First-principles data

According to DD-PBE0 on HSE06 geometries, Pt_i in wurtzite gallium nitride (charge +1, spin 1/2, about C1 symmetry, nucleus: Ga with 4 N at 1.90 to 1.95 Å, 3.6 Å from the atom with the most spin) (remark: the isotropic part lacks core polarization) has a ⁶⁹Ga isotropic hyperfine coupling of -26.9 MHz and an axial hyperfine coupling constant b of ⁶⁹Ga (with A∥ = a + 2b) of 1.60 MHz.
According to DD-PBE0 on HSE06 geometries, W_i in zinc-blende gallium arsenide [F-43m] (charge +2, spin 1, about C3v symmetry, nucleus: Ga with 4 As at 2.44 to 2.48 Å, 4.72 Å from the atom with the most spin, mean of 6 alike) (remark: the isotropic part lacks core polarization) has a ⁶⁹Ga isotropic hyperfine coupling of 8.93 MHz and an axial hyperfine coupling constant b of ⁶⁹Ga (with A∥ = a + 2b) of 0.83 MHz.
At the PBEsol on HSE06 geometries level, Be on Ga's site next to a vacancy of O in β-Ga2O3 [C2/m] (charge 0, spin 1/2, on the Ga site with 4 O at a mean 1.84 Å and the O site with 3 Ga at a mean 1.91 Å, about Cs symmetry, nucleus: Ga with 4 O at 1.83 to 1.86 Å, 3.31 Å from the atom with the most spin, mean of 2 alike) (remark: this charge is never the stable one; the isotropic part lacks core polarization) shows a ⁶⁹Ga isotropic hyperfine coupling of 104 MHz and an axial hyperfine coupling constant b of ⁶⁹Ga (with A∥ = a + 2b) of 1.38 MHz.
At the r²SCAN on HSE06 geometries level, Ta_Ga in zinc-blende gallium phosphide [F-43m] (charge 0, spin 1, about Td symmetry, nucleus: Ga with 4 P at 2.36 Å, 7.72 Å from the atom with the most spin, mean of 12 alike) (remark: the isotropic part lacks core polarization; in a test radical the isotropic part was over 25% off the all-electron value) shows a ⁶⁹Ga isotropic hyperfine coupling of 3.63 MHz and an axial hyperfine coupling constant b of ⁶⁹Ga (with A∥ = a + 2b) of 0.19 MHz.